transition-state theory on HSE06-D3(BJ)//r2SCAN+rVV10 predicts that HfCl4 adsorbed on a full inhibitor layer of hexafluoroacetylacetone (enol) (bound by Hhfac + OH* → C5HO2F6* + H2O; 2.5 per nm²), less one molecule per cell, on amorphous HfO₂ with 6.7×10¹⁴ OH/cm² (cell footprint 1.19 nm²) (remark: not checked against measurements; one patch of a glass that a learned potential made; the reference layer relaxed to a lower form; with estimated vibrations) has an Arrhenius parameter Ea of molecular desorption at 250 °C of 1.61 eV, a decadic logarithm of the molecular desorption rate constant in s⁻¹ at 150 °C of -2.1, a decadic logarithm of the molecular desorption rate constant in s⁻¹ at 250 °C of 1.6 and a decadic logarithm of the molecular desorption rate constant in s⁻¹ at 350 °C of 4.1.